Computed values

r2SCAN+rVV10 predicts that Y4InS2 (Cmcm) has a S 3p PDOS per atom integrated over occupied states of 4.6 and an occupied S 3p band centre relative to EF of -5.22 eV. r2SCAN meta-GGA gives HfNi₆Sn (#123) a Sn 5p PDOS per atom integrated over occupied states of 3.0 and an occupied Sn 5p band centre relative to EF of -4.64 eV. r2SCAN meta-GGA predicts that W₄Al₁₇ (#15) has a W 5d PDOS per atom integrated over occupied states of 5.5, an occupied W 5d band centre relative to EF of -2.22 eV, an Al 3p PDOS per atom integrated over occupied states of 2.1 and an occupied Al 3p band centre relative to EF of -4.33 eV. r2SCAN meta-GGA predicts that Pd₅GaSb (#123) has a Sb 5s PDOS per atom integrated over occupied states of 1.5, an occupied Sb 5s band centre relative to EF of -10.44 eV, a Sb 5p PDOS per atom integrated over occupied states of 3.3 and an occupied Sb 5p band centre relative to EF of -4.14 eV. r2SCAN meta-GGA gives CaPdGa₃ (#63) a Pd 4d PDOS per atom integrated over occupied states of 9.3, an occupied Pd 4d band centre relative to EF of -3.55 eV, a Ga 4s PDOS per atom integrated over occupied states of 1.1, an occupied Ga 4s band centre relative to EF of -6.39 eV, a Ga 4p PDOS per atom integrated over occupied states of 2.3 and an occupied Ga 4p band centre relative to EF of -3.20 eV. r2SCAN meta-GGA gives CoRhSb2 (Pmma) a Co 3d PDOS per atom integrated over occupied states of 8.0, an occupied Co 3d band centre relative to EF of -1.83 eV, a Rh 4d PDOS per atom integrated over occupied states of 8.5, an occupied Rh 4d band centre relative to EF of -2.80 eV, a Sb 5s PDOS per atom integrated over occupied states of 1.6 and an occupied Sb 5s band centre relative to EF of -9.99 eV. r2SCAN meta-GGA gives YAuSb₂ (#129) an Y 4d PDOS per atom integrated over occupied states of 2.2, an occupied Y 4d band centre relative to EF of -2.81 eV, an Au 5d PDOS per atom integrated over occupied states of 9.7, an occupied Au 5d band centre relative to EF of -4.84 eV, a Sb 5s PDOS per atom integrated over occupied states of 1.6 and an occupied Sb 5s band centre relative to EF of -9.55 eV. r2SCAN+rVV10 gives K₂AgPbBr₅ (#36) a Pb 6p PDOS per atom integrated over occupied states of 1.4, a Br 4p PDOS per atom integrated over occupied states of 5.6 and a bromine 4p band centre (filled states only, valence band top at zero) of -2.08 eV. r2SCAN meta-GGA gives ScCoSn (P-62m) a Sc 3d PDOS per atom integrated over occupied states of 2.0, an occupied Sc 3d band centre relative to EF of -1.83 eV, a Co 3d PDOS per atom integrated over occupied states of 7.9, an occupied Co 3d band centre relative to EF of -1.66 eV, a Sn 5s PDOS per atom integrated over occupied states of 1.4 and an occupied Sn 5s band centre relative to EF of -7.96 eV. r2SCAN+rVV10 predicts that C₇H₄N₃OTl (#14) has an O 2p PDOS per atom integrated over occupied states of 4.5, an oxygen 2p band centre (filled states only, valence band top at zero) of -3.46 eV, a N 2p PDOS per atom integrated over occupied states of 3.3, a nitrogen 2p band centre (filled states only, valence band top at zero) of -4.19 eV, a H 1s PDOS per atom integrated over occupied states of 0.7 and a hydrogen 1s band centre (filled states only, valence band top at zero) of -6.29 eV. r2SCAN meta-GGA gives ZnNiCr4S8 (F-43m) a S 3p PDOS per atom integrated over occupied states of 4.8 and a sulfur 3p band centre (filled states only, valence band top at zero) of -3.40 eV. r2SCAN meta-GGA predicts that Pd6Ge2P (P-62m) has a P 3p PDOS per atom integrated over occupied states of 3.5 and an occupied P 3p band centre relative to EF of -5.79 eV. r2SCAN meta-GGA gives TlPdF₆ (#2) a Tl 6s PDOS per atom integrated over occupied states of 0.7, a thallium 6s band centre (filled states only, valence band top at zero) of -6.32 eV, a Tl 6p PDOS per atom integrated over occupied states of 0.5, a thallium 6p band centre (filled states only, valence band top at zero) of -4.47 eV, a Pd 4d PDOS per atom integrated over occupied states of 7.9 and a palladium 4d band centre (filled states only, valence band top at zero) of -2.89 eV. r2SCAN meta-GGA predicts that Y3FeSe (P21/m) has an Y 4d PDOS per atom integrated over occupied states of 2.1, an occupied Y 4d band centre relative to EF of -1.84 eV, a Fe 3d PDOS per atom integrated over occupied states of 6.7, an occupied Fe 3d band centre relative to EF of -2.46 eV, a Se 4p PDOS per atom integrated over occupied states of 4.7 and an occupied Se 4p band centre relative to EF of -4.64 eV. r2SCAN+rVV10 gives CsAgScCl₆ (#5) a Cs 5p PDOS per atom integrated over occupied states of 6.0, a cesium 5p band centre (filled states only, valence band top at zero) of -6.64 eV, an Ag 4d PDOS per atom integrated over occupied states of 9.5, a silver 4d band centre (filled states only, valence band top at zero) of -3.12 eV, a Sc 3d PDOS per atom integrated over occupied states of 1.5 and a Cl 3p PDOS per atom integrated over occupied states of 5.5. r2SCAN meta-GGA predicts that Sc₃Ru₃AlGe₂ (#189) has a Sc 3d PDOS per atom integrated over occupied states of 1.9, an occupied Sc 3d band centre relative to EF of -1.95 eV, a Ru 4d PDOS per atom integrated over occupied states of 7.5, an occupied Ru 4d band centre relative to EF of -1.98 eV, an Al 3p PDOS per atom integrated over occupied states of 2.2 and an occupied Al 3p band centre relative to EF of -2.71 eV. r2SCAN+rVV10 gives La₃MnAlSe₇ (#173) a Se 4p PDOS per atom integrated over occupied states of 4.7 and a selenium 4p band centre (filled states only, valence band top at zero) of -2.28 eV. r2SCAN meta-GGA predicts that Co₂AuS₄ (#227) has a Co 3d PDOS per atom integrated over occupied states of 7.7, an occupied Co 3d band centre relative to EF of -1.88 eV, an Au 5d PDOS per atom integrated over occupied states of 9.4, an occupied Au 5d band centre relative to EF of -4.33 eV, a S 3p PDOS per atom integrated over occupied states of 4.5 and an occupied S 3p band centre relative to EF of -4.19 eV. r2SCAN meta-GGA gives LiTiO(AsO₄) (#62) a Ti 3d PDOS per atom integrated over occupied states of 2.0, a titanium 3d band centre (filled states only, valence band top at zero) of -2.70 eV, an As 4s PDOS per atom integrated over occupied states of 0.5, an arsenic 4s band centre (filled states only, valence band top at zero) of -8.52 eV, an As 4p PDOS per atom integrated over occupied states of 1.1 and an arsenic 4p band centre (filled states only, valence band top at zero) of -4.89 eV. r2SCAN meta-GGA gives Y₃Pd₂In₄ (#174) an Y 4d PDOS per atom integrated over occupied states of 2.0, an occupied Y 4d band centre relative to EF of -2.20 eV, a Pd 4d PDOS per atom integrated over occupied states of 9.3, an occupied Pd 4d band centre relative to EF of -3.45 eV, an In 5s PDOS per atom integrated over occupied states of 1.1 and an occupied In 5s band centre relative to EF of -5.98 eV. r2SCAN meta-GGA gives Pd4CuAu (P4/mmm) a Pd 4d PDOS per atom integrated over occupied states of 9.4, an occupied Pd 4d band centre relative to EF of -2.32 eV, a Cu 3d PDOS per atom integrated over occupied states of 9.7, an occupied Cu 3d band centre relative to EF of -2.04 eV, an Au 5d PDOS per atom integrated over occupied states of 9.7 and an occupied Au 5d band centre relative to EF of -4.01 eV. r2SCAN meta-GGA gives Ca₂BeN₂ (#139) a N 2p PDOS per atom integrated over occupied states of 4.6 and a nitrogen 2p band centre (filled states only, valence band top at zero) of -1.85 eV. r2SCAN meta-GGA gives Sc₂FeGe₂ (#12) a Sc 3d PDOS per atom integrated over occupied states of 1.9, an occupied Sc 3d band centre relative to EF of -1.91 eV, a Fe 3d PDOS per atom integrated over occupied states of 6.8, an occupied Fe 3d band centre relative to EF of -2.39 eV, a Ge 4s PDOS per atom integrated over occupied states of 1.4 and an occupied Ge 4s band centre relative to EF of -9.17 eV. r2SCAN meta-GGA gives Fe₇Ir (#123) a Fe 3d PDOS per atom integrated over occupied states of 6.7, an occupied Fe 3d band centre relative to EF of -2.43 eV, an Ir 5d PDOS per atom integrated over occupied states of 8.1 and an occupied Ir 5d band centre relative to EF of -3.31 eV. r2SCAN meta-GGA predicts that tetragonal AgO has an Ag 4d PDOS per atom integrated over occupied states of 9.4, a silver 4d band centre (filled states only, valence band top at zero) of -3.57 eV, an O 2p PDOS per atom integrated over occupied states of 5.0 and an oxygen 2p band centre (filled states only, valence band top at zero) of -3.60 eV. r2SCAN meta-GGA predicts that Sr5Si3 (I4/mcm) has a Si 3p PDOS per atom integrated over occupied states of 4.1 and an occupied Si 3p band centre relative to EF of -1.29 eV. r2SCAN meta-GGA predicts that LaPt6Ga4 (P-6m2) has a Ga 4s PDOS per atom integrated over occupied states of 1.2, an occupied Ga 4s band centre relative to EF of -7.33 eV, a Ga 4p PDOS per atom integrated over occupied states of 2.2 and an occupied Ga 4p band centre relative to EF of -4.26 eV. r2SCAN meta-GGA gives Ti₃W (#225) a Ti 3d PDOS per atom integrated over occupied states of 2.9, an occupied Ti 3d band centre relative to EF of -1.31 eV, a W 5d PDOS per atom integrated over occupied states of 5.2 and an occupied W 5d band centre relative to EF of -1.60 eV. r2SCAN meta-GGA gives MgNi₂In (#123) a Ni 3d PDOS per atom integrated over occupied states of 9.0, an occupied Ni 3d band centre relative to EF of -1.70 eV, an In 5s PDOS per atom integrated over occupied states of 1.3, an occupied In 5s band centre relative to EF of -6.60 eV, an In 5p PDOS per atom integrated over occupied states of 2.8 and an occupied In 5p band centre relative to EF of -3.64 eV. r2SCAN meta-GGA predicts that Ca₅Ag₄ (#12) has an Ag 4d PDOS per atom integrated over occupied states of 9.9 and an occupied Ag 4d band centre relative to EF of -5.15 eV. r2SCAN meta-GGA predicts that Ti3Mn2Ga (P4/mmm) has a Ga 4p PDOS per atom integrated over occupied states of 2.6 and an occupied Ga 4p band centre relative to EF of -2.92 eV. r2SCAN+U predicts that Sr₂NiAsO₆ (#225) has an O 2p PDOS per atom integrated over occupied states of 5.1 and an occupied O 2p band centre relative to EF of -2.30 eV.